- Ag2F11Zr2 (Cmmm, No. 65): DFT-r2SCAN net magnetic moment μ 0.00 μB per atom